| Compound | Space group | System | Theory | Remark | Result |
|---|---|---|---|---|---|
| bcc Mo(110) / Ir2Si-terminated MnP-type IrSi(101) junction | - | bottom layer first, 15 lower to 4 upper surface cells, strain at most 2.7%, close-packed rows parallel | r2SCAN + Landauer transport | this method missed its lab check on sharp joins of pure metals; an idealized interface; may not be converged; a lower structure may exist | area-specific resistance 4.48 fΩ m²; average electron reflection coefficient, incident from the bottom Mo 87.7 %; ⟨R⟩ from the top IrSi side 39.4 %; areal Landauer conductance 0.1419 ×10¹⁵ S/m² |
| amorphous In-Ga oxide (In:Ga = 1:1) | - | O atom (bonded to 2 In and 1 Ga at 1.80 to 2.18 Å), defect-free, quenched sample 2 | HSE06 on r2SCAN geometries | such values missed their lab check; a learned potential made the glass; the sign means little, as η is near 1 | ¹⁷O quadrupolar coupling constant C_Q 5.97 MHz |
| Si dangling bond back-bonded to two Si and one O near the interface of the HfO2/SiO2/Si(001) stack | - | 0.6 Å into the Si from interface 1, the upper (001) face of Si against SiO2, total charge 0, reaction: Si-Cl + H2O → Si-OH + HCl | HISS + transition-state theory with a kT/h prefactor | one path at one site in one model; the bonds that change differ from those named; not checked against measurements | log10 k_f (k_f in s⁻¹, ZPE-corrected) at 125 °C 8.8; log10 k_f (k_f in s⁻¹, ZPE-corrected) at 400 °C 10.7; log10 of the ZPE-corrected reverse rate constant in s⁻¹ at 125 °C -27.5; log10 of the ZPE-corrected reverse rate constant in s⁻¹ at 400 °C -10.7 |
| isolated neutral F–Hf atom pair | - | lowest electronic state found, unrestricted calculation | scalar-relativistic MP2 | unlike r2SCAN's | number of unpaired electrons (n_α − n_β) at r = 0.8 Å 3 |
| reaction Ir(EtCp)(chd)* → Ir(chd)* + (EtCp)* on Ir(111) precovered with 1.2 (EtCp) per nm² | - | 1.61 nm² cell, chd: 1,3-cyclohexadiene | harmonic transition-state theory on optB88-vdW//rev-vdW-DF2 | the same calculation in rev-vdW-DF2 missed its lab check on clean surfaces' barriers; DFT didn't follow the whole path; the saddle is mainly another motion than the bond's breaking; may be too fast, as any rise to the separated fragments isn't counted | log10 k_f(200 °C) in s⁻¹ 4.1; log10 k_f(300 °C) in s⁻¹ 5.4; log10 k_f(400 °C) in s⁻¹ 6.3 |
| bare TiN(100) vs. amorphous SiO2 (4.1 OH nm⁻²) | - | initial uptake of bis(ethylbenzene)molybdenum after the inhibitor bis(dimethylamino)dimethylsilane (100 Pa; a layer with a one-molecule gap in each cell wherever it stays), 10 Pa precursor partial pressure | transition-state theory on rev-vdW-DF2//r2SCAN+rVV10 (no better than guessing on published processes) | this method missed its lab check on sticking probabilities; first steps on ideal surfaces, not a film's selectivity; one patch of a glass that a learned potential made; the slab has a lower form; this approach missed its lab check on selectivity; uptake on SiO2 is rough; uptake on TiN(100) is rough | log10 of the uptake rate on TiN(100) over that on SiO2 at 150 °C 20.3; log10 of the uptake rate on TiN(100) over that on SiO2 at 250 °C 16.4 |
| gas-phase reaction NbF4(OMe) → NbF4 + OMe | - | - | a collision-limit estimate on ωB97M(2)//PBE0-D3(BJ) | not checked against measurements | log10 of the upper-bound first-order rate constant (s⁻¹) in the high-pressure limit at 200 °C -23.0; log10 of the upper-bound first-order rate constant (s⁻¹) in the high-pressure limit at 300 °C -15.6; log10 of the upper-bound first-order rate constant (s⁻¹) in the high-pressure limit at 400 °C -10.4 |
| pristine W(110) | - | reaction Hf(NMe2)4 → C8H23HfN4* + H* (by C-H scission; Hf(NMe2)4 = tetrakis(dimethylamido)hafnium) at a full inhibitor layer of trimethoxy(phenyl)silane (bound by SiPh(OMe)3 → SiC9H13O3* + ½ H2; 1.3 per nm²), 1.48 nm² supercell | r2SCAN+rVV10 | not checked against measurements | E_TS − E(separated reactants) -0.29 eV; surface reaction barrier starting from the adsorbed state 0.80 eV; change in transition-state energy on inhibition, inhibited minus uninhibited, most favourable site on each surface 3.33 eV |
| elementary step CH3CC* + * → CH2CC* + H* on NbSi2(10-12) with Si termination | - | - | rev-vdW-DF2 | this method missed its lab check | E_a from the adsorbed reactant 1.17 eV |
| bare monoclinic HfO2(-111) | - | N atom (in H6NSi2; bonded to 2 Si, and to Hf of the surface) of reacted trisilylamine (split into SiH3 (on O) and H6NSi2 (on Hf)), coverage 0.76 per nm² | r2SCAN ΔSCF on r2SCAN+rVV10 geometries | not checked against measurements; other products may be lower | nitrogen 1s core-electron binding energy shift (ΔCEBE) from N bonded to 3 Si in gaseous SiH3(NSi2H6) -1.96 eV; initial-state part of BE(N 1s) − BE(1s of N bonded to 3 Si in SiH3(NSi2H6) gas) -0.41 eV; screening term in ΔE_B(N 1s) relative to N bound to 3 Si in SiH3(NSi2H6)(g) -1.55 eV |
| boron nitride | F-43m, cubic | indium on a boron site at a coherent twin boundary (CTB) on (111), rotation-type twin, total supercell charge 0 | PBEsol on r2SCAN geometries | not checked against measurements | segregation energy at the site closest to the fault plane (negative = bound) -0.225 eV; E_seg at the most stable site near the fault, negative for binding -0.292 eV |
| gaseous NiFCl⁺ | - | quartet, cation of: chlorofluoronickel | ωB97X-D3(BJ) | a ground state's spin is unsure | Ni–F distance 1.667 angstrom; Ni–Cl distance 2.128 angstrom; Cl–Ni–F angle 179 deg |